First-principles data

Within r2SCAN+SOC, the neutral N_i defect in Zn13Au3 (space group Amm2) (Zn-rich environment, 32 atoms per supercell) (remark: doubtful: it includes the strain energy of another functional's geometry) is found to have a formation energy of 0.9 eV.
The neutral V_In defect (site 3 of 3) in Ga3In3Sc2N8 (space group P3m1) (48-atom supercell, elemental reference states) was studied in DFT-PBEsol, where its formation energy equals 6.6 eV.
AgPdLa2Ge2 (space group P-6m2) was studied in DFT-r2SCAN, where its density of states within about 0.4 eV of the Fermi level equals 0.609 states/eV per atom.
Within DFT-HSE06, ZnAgHf(100) surface (space group I4mm) (7.6 Å slab) is found to have a work function of 3.9 eV.
Within r2SCAN+SOC, Pt3TiSi6(11-20) surface (space group P3m1) (7.6 Å slab) is found to have a work function of 4.8 eV.
Within r2SCAN+SOC, the neutral V_S defect in Y8GeAs4S3 (space group R-3m) (32-atom supercell, elemental reference states) (remark: doubtful: it includes the strain energy of another functional's geometry) is found to have a formation energy of 5.2 eV.
The neutral V_Se defect (site 7 of 8) in PtSn2TiSe8 (space group P1) (24-atom supercell, elemental reference states) was studied in GAM (remark: doubtful: it includes the strain energy of another functional's geometry), where its formation energy equals 0.8 eV.
The neutral V_N defect (site 3 of 3) in In6N5As (space group Cm) (36-atom supercell, elemental reference states) was studied in SevenNet-l3i5 (machine-learned potential), where its formation energy equals 0.8 eV.